Computed values

Task: estimate the PET-OMat-S (machine-learned potential) result for WMn (#123).
Answer: average volume per atom 13.5 Å³ per atom